Simulation summary

[rev-vdW-DF2] the reaction Cu(acac)2* → Cu(CH3C(O)CHC(CH2)O)(acac)* + H* on Al-terminated θ-CuAl2(001), acac: acetylacetonate (remark: this method missed its lab check; the surface itself rearranges; it probably has a faster way to split): forward barrier E_a,fwd, referenced to the adsorbed reactant = 1.11 eV
[r²SCAN] amorphous indium gallium zinc oxide with an atomic ratio of In:Ga:Zn = 4:1:1, O atom (bonded to 4 In; 3.92 Å from the defect) (the lower in shift of 2 such) at two interstitial H from a split H2 (charge 0; as one H on metal and a hydroxyl; the metals nearest to either H are In at 1.8 Å, In at 2.6 Å, In at 2.6 Å, In at 2.6 Å and In at 2.7 Å) (remark: not checked against measurements; a learned potential made the glass; with the core hole its sign may differ): O 1s binding energy shift in the initial-state approximation, relative to the O mean in the pristine film = -0.14 eV, O 1s binding energy shift in the initial-state approximation, relative to the same atom without the defect = 0.17 eV
[optB88-vdW//rev-vdW-DF2] reaction H2* + Cl* → HCl* + H* on Al-terminated RuAl(100) precovered with 5.6 Cl per nm², 1.07 nm² cell (remark: not checked against measurements; an adsorbed state may be short-lived; the search may have missed a lower arrangement of the layer): reaction energy E_rxn, non-interacting separate adsorbates = 0.67 eV
[r²SCAN] 2H-WS₂ (P6₃/mmc, hexagonal), defect pair of a missing W atom and a N-for-S substitution (VW–NS), 2H polytype, at the measured lattice, charge 0, Cs symmetry, local vibrational mode: the highest of 2: ν_harm(¹⁵N) − ν_harm(¹⁴N) for isotopic substitution of the defect N = -18.2 1/cm, harmonic frequency shift Δω for ³⁴S substituting for one ³²S at a distance of 1.81 Å from the defect's nitrogen = -3.3 1/cm
[r²SCAN+rVV10] polar orthorhombic (Pca21) Hf₀.₅Zr₀.₅O₂ with Ce on 12.5% of the cation sites, clamped to the polar phase's (001) plane at 0% biaxial strain, in its own lowest orientation, one quasi-random Hf14Zr14Ce4O64 cell: Q_Bader(Ce), mean = 2.41 e, Q_Bader(Hf), mean = 2.73 e, Q_Bader(Zr), mean = 2.69 e, Q_Bader(O), mean = -1.34 e
[RPBE ΔSCF on r²SCAN+rVV10 geometries] pristine (001) facet of C54-type TiSi₂, Ti atom (bonded to 4 F, and to 2 Si of the surface) of intact adsorbed TiF4, coverage 0.64 per nm² (remark: not checked against measurements; the thin slab distorts; the surface is metastable, as it has a lower form; less sure for a transition metal in a compound): E_B(Ti 2p3/2) + Φ(adsorbate-free surface) − E_B(Ti 2p3/2 of Ti bonded to 4 F in gas-phase TiF₄) = -7.68 eV
[r²SCAN] zinc-blende GaAs (F4̄3m, cubic), defect pair of Li in an interstitial position and a Si-for-As substitution (Liᵢ–Si_As), charge 0, C3v symmetry, local vibrational mode: the 3rd highest of 4, shared by the defect's Si and Li, 2-fold degenerate: proportion of the vibrational mode's kinetic energy localised on the silicon of the defect = 0.61, proportion of the vibrational mode's kinetic energy localised on the lithium of the defect = 0.17, squared amplitude of the normalized mass-weighted eigenvector on a Ga atom 2.41 Å from the defect Si, largest of 3 such values = 0.06, kinetic energy fraction of the mode localized on the 2nd largest contributor of the 3 Ga neighbors at 2.41 Å from the defect Si = 0.06, kinetic energy fraction of the mode localised on the 3rd largest contributor of the 3 Ga neighbours at 2.41 Å from the defect Si = 0.05
[r²SCAN ΔSCF] α-quartz GeO2 (P3121), vacancy of Ge next to interstitial H, charge -3, atom: O with 1 Ge at 1.69 Å, 1.5 Å from the defect (remark: such values missed their lab check; an unsure alignment): change in oxygen 1s binding energy from its perfect-crystal value = -3.87 eV, initial-state O 1s binding-energy shift with respect to the pristine crystal = -3.64 eV
[HSE] β-Ga2O3 (C2/m), Mg on Ga's site next to Mg on Ga's site, charge +1, spin 3/2, on the Ga site with 6 O at a mean 2.00 Å and the Ga site with 6 O at a mean 2.00 Å, about C1 symmetry, nucleus: Mg with 6 O at 1.97 to 2.15 Å, part of the defect, 2.15 Å from the atom with the most spin (remark: the isotropic part lacks core polarization): isotropic part of the ²⁵Mg hyperfine tensor = 1.29 MHz, anisotropic ²⁵Mg hyperfine coupling constant b (A∥ = a + 2b) = 0.08 MHz
[r²SCAN on HSE06 geometries] 4H-SiC (P63mc), Ca on Si's site, 4H polytype, charge +1, spin 3/2, on the quasi-cubic site of Si, about Cs symmetry, nucleus: C with 4 Si at 1.87 to 1.90 Å, 2.79 Å from the atom with the most spin, mean of 3 alike (remark: a state with opposed spins is lower; the ground state is unsure): N↑ − N↓ in the atom's Voronoi cell = 0.055 electrons
[r²SCAN with semicore states] amorphous indium zinc oxide with an atomic In:Zn ratio of 1:2, O atom (bonded to 1 In and 3 Zn at 1.90 to 2.32 Å), defect-free, quenched sample 7 (remark: such values missed their lab check; a learned potential made the glass): ¹⁷O quadrupolar coupling constant C_Q = 3.08 MHz
[ωB97M-V/SMD//B3LYP-D4] the aqueous cleavage of the Hf-N bond of HfF3-NH2 (a cluster model of the oxidised surface of a nitride of Hf) by HF2⁻, 3 further explicit waters, etchant at 1 mol/L, a path on which the metal first binds the new group (remark: this method missed its lab check; includes the metal's uptake of water; the metal may hold too few waters): electronic energy change on forming the reactant complex from the isolated reactants = -221.4 kJ mol⁻¹, ΔE_el(separated reactants → TS1, Hf–F formation + H transfer) = -203.4 kJ mol⁻¹, electronic energy of the first intermediate (bond intact, new non-water ligand on the metal) relative to the separated reactants = -257.3 kJ mol⁻¹, electronic energy of TS2 (Hf–F bond formation) relative to separated reactants = -239.4 kJ mol⁻¹, electronic energy ΔE of intermediate 2 measured from the isolated reactants, with the bond retained and a new non-aqua ligand on the metal = -301.0 kJ mol⁻¹, electronic energy of the third transition state (Hf–N bond breaking) with respect to the separated reactants = -257.9 kJ mol⁻¹
[RPBE//rev-vdW-DF2] H atom on ethylbenzene-precovered Mo(321), 1.2 PhEt per nm², 1.67 nm² cell, PhEt: ethylbenzene (remark: the same calculation in rev-vdW-DF2 missed its lab check on clean surfaces; the clean surface's cell may differ in width): E_ads − E_ads(clean surface), positive if weaker = 0.06 eV
[LDA on r²SCAN+rVV10 geometries] vacuum-separated Hf₀.₅Zr₀.₅O₂ (100) slab containing 6 cation planes and constructed from the non-centrosymmetric orthorhombic structure (space group Pca2_1), polar axis c, Hf and Zr in alternate planes, 1×2 cell, bare, doped with 1 La for Hf and 1 F for O per 51 Å² cell, dopants in the outermost cation layer at the face with the lower vacuum level before doping (remark: not checked against measurements; the doped film is only metastable): La doping energy relative to hexagonal La₂O₃ and HF as reactants and monoclinic HfO₂ and H₂O as products = -2.599 eV per La, Δ(ΔE_vac) on doping (higher minus lower vacuum-level face of the undoped film) = 0.85 eV
[HSE06 ΔSCF] a-Al₂O₃ on a-InGa₃Zn₂O₈, Ga atom (bonded to 4 O at 1.80 to 1.87 Å; 2.0 Å from the defect's centre; 5.2 Å into the amorphous InGa3Zn2O8 from the interface) at an O vacancy (charge +2; 6.5 Å into the amorphous InGa3Zn2O8 from the interface) in a stack (remark: atoms' shifts narrowly missed their lab check; one small model of the interface; includes a wider rearrangement of the stack; atoms move off their sites): E_B(Ga 2p, with defect) − E_B(Ga 2p, same atom without defect) = 1.12 eV
[LDA] anatase-type TiO₂ containing 1 interstitial Li and 1 Ti-site In for every 16 formula units, lowest arrangement found, stress-free, space group Pmm2, the ideal anatase cell's axes a ≤ b (remark: the same calculation in PBEsol on the r2SCAN+rVV10 structure missed its lab check; functionals give different space groups): electronic contribution to the permittivity along a = 6.65, relative permittivity at optical frequencies for E ∥ b = 6.57, c-axis electronic dielectric constant = 6.03